Crystal	Space group	Theory	Result	expt.
antifluorite Be2C	-	r2SCAN meta-GGA	mass density 2.47 g/cm³; ΔE vs. competing phases -289 meV/atom; cohesive energy per atom 5.36 eV/atom	density 2.44 g/cm³ (given as specific gravity), cohesive energy 5.12 eV per atom (cubic, atomization energy from thermochemical data at 298 K)
O2 Ti1	Imma	r2SCAN meta-GGA	mass density 4.25 g/cm³; cohesive energy per atom 6.77 eV/atom	O2 Ti1 (tetragonal): density 4.25 g/cm³ (theoretical (fully dense)), cohesive energy 1905 kJ/mol (atomization energy at 0 K)